Simulation summary

| crystal | space group | method | remark | energy of mixing from RbUO3 and KUO3 in the Pm-3m structure [meV/atom] |
|---|---|---|---|---|
| ordered K0.5Rb0.5UO3 | Fm-3m | LDA+U+SOC | doubtful: it includes the strain energy of another functional's geometry | 0.266 |